DFT results

clean Si(001)-2×1 capped by two atomic layers of Ge, neutral Al atom on Si's site, 2.36 nm² slab cell by r2SCAN+rVV10 → mean length of the Al atom's bonds to the host (in the third atomic layer (between the dimer rows)) 2.45 Å, mean length of the Al atom's bonds to the host (in the fourth atomic layer (between the dimer rows)) 2.44 Å, mean length of the Al atom's bonds to the host (in the fourth atomic layer (under a dimer row)) 2.44 Å, average Al–host bond length for Al in the sixth atomic layer 2.42 angstrom, mean length of the Al atom's bonds to the host (in the ninth atomic layer) 2.42 Å
clean GaN(11-20) surface, neutral Al atom on Ga's site, 1.14 nm² slab cell by r2SCAN+rVV10 → average Al–host bond length in the topmost atomic layer 1.81 angstrom, average aluminum–host bond length (aluminum in the second atomic layer) 1.89 angstrom, average bond length between Al in the third atomic layer and its host neighbors 1.90 angstrom, mean length of the Al atom's bonds to the host (in the fourth atomic layer) 1.89 Å, mean length of the Al atom's bonds to the host (in the fifth atomic layer) 1.89 Å
adsorbate-free Sb-terminated Si(001) surface with 2×1 periodicity, neutral Al atom on Si's site, 2.36 nm² slab cell by r2SCAN+rVV10 → average aluminum–host bond length (aluminum in the second atomic layer) 2.57 angstrom, mean length of the Al atom's bonds to the host (in the third atomic layer (between the dimer rows)) 2.46 Å, mean length of the Al atom's bonds to the host (in the fourth atomic layer (between the dimer rows)) 2.45 Å, mean length of the Al atom's bonds to the host (in the fourth atomic layer (under a dimer row)) 2.41 Å, average Al–host bond length for Al in the sixth atomic layer 2.42 angstrom, mean length of the Al atom's bonds to the host (in the ninth atomic layer) 2.42 Å